Calculated properties

1. short-circuited Mo(110)/wurtzite Al$_{0.67}$Sc$_{0.33}$N(0001)/Mo(110) capacitor, 8 cation planes thick, ordered alloy with zigzag chains of the rarer cation, bcc Mo strained to fit the film, single domain, with Ti in place of the metal of the electrode's first plane at its top interface, at the bottom electrode: r2SCAN+rVV10 (remark: this method missed its lab check; an interface reacted; includes any change in the interface's bonding) n-type Schottky barrier for P away from the electrode relative to P toward it -0.42 eV, screening length λ$_{eff}$ -0.017 Å
2. orthorhombic (Pca2_1) Hf$_{0.5}$Zr$_{0.5}$O$_{2}$(001) ferroelectric capacitor with Mo(110) electrodes at zero bias, 8 cation planes thick, ordered alloy, bcc Mo strained to fit the film, single domain, polarization counted from cubic fluorite, with In in place of all the outermost cations and 1/2 O removed for each outermost cation at its top interface, at the bottom electrode: PBEsol on r2SCAN+rVV10 geometries (remark: the same calculation in r2SCAN+rVV10 missed its lab check; an interface reacted; includes any change in the interface's bonding) n-type Schottky barrier for P away from the electrode relative to P toward it 0.29 eV
3. orthorhombic (Pca2_1) Hf$_{0.5}$Zr$_{0.5}$O$_{2}$(001) ferroelectric capacitor with W(110) electrodes at zero bias, 8 cation planes thick, ordered alloy, bcc W strained to fit the film, abrupt single-domain model, polarization counted from cubic fluorite, with Ru in place of the metal of the electrode's first plane at its top interface, at the bottom electrode: TASK on r2SCAN+rVV10 geometries (remark: the same calculation in r2SCAN+rVV10 missed its lab check; an electrode reconstructed; includes any change in the interface's bonding) n-type Schottky barrier for P away from the electrode relative to P toward it -0.44 eV
4. short-circuited TiN(111)/Pca2_1-Hf$_{0.5}$Zr$_{0.5}$O$_{2}$(001)/TiN(111) heterostructure with each electrode terminated by its N plane, 8 cation planes thick, ordered alloy, rock-salt TiN strained to fit the film, abrupt single-domain model, polarization counted from cubic fluorite, with 1/2 H added for each outermost cation at its top interface, at the bottom electrode: PBEsol with a finer k-mesh on r2SCAN+rVV10 geometries (remark: the same calculation in r2SCAN+rVV10 missed its lab check; an electrode reconstructed; includes any change in the interface's bonding) n-type Schottky barrier for P away from the electrode relative to P toward it -1.60 eV